crystal & space group & system & theory & remark & result \\
\hline
cubic Li$_3$PbGaTe$_4$ & P$\bar{4}$3m, no. 215 & - & PBEsol & without LO-TO splitting & highest phonon wavenumber at q = 0 (without LO–TO splitting) 326 cm^-1 \\
chalcopyrite MgSiAs$_2$ & I$\bar{4}$2d, no. 122 & - & r2SCAN+D3(BJ) & - & Debye temperature Θ$_D$ from the average sound velocity 347.9 K \\
monoclinic Nb$_2$Se$_5$ & C2/m, no. 12 & - & SevenNet-l3i5 (machine-learned potential) & - & lowest q = 0 optical phonon frequency ν$_{opt}$ (minus sign if imaginary) -49.27 cm^-1 \\
hexagonal TaW$_2$MoS$_8$ & P$\bar{6}$m2, no. 187 & biaxial ε$_∥$ = +1%, (0001) plane & PBE+D3(BJ) & - & lattice strain Δd/d$_0$ of the (0001) planes -0.274 % \\
cubic SrPbTa$_2$O$_6$ & Fm$\bar{3}$m, no. 225 & - & r2SCAN & - & DOS within ~0.4 eV of E$_F$ 0.312 states/eV per atom \\
monoclinic AlB$_7$N$_8$ & Cm, no. 8 & - & PBE+D3(BJ) & - & calculated band-gap energy 3.60 eV \\
orthorhombic Ge$_2$N$_2$O & Cmc2$_1$, no. 36 & - & PBEsol & doubtful & average nearest-neighbour interatomic distance 1.804 Å; average of the 4 shortest interatomic distances from the Ge site 1.829 Å \\
tetragonal MgZnO$_2$ & P4/mmm, no. 123 & biaxial ε$_∥$ = +3%, (001) plane & vdW-DF-cx & - & lowest q = 0 optical phonon frequency ν$_{opt}$ (minus sign if imaginary) 141.8 cm^-1 \\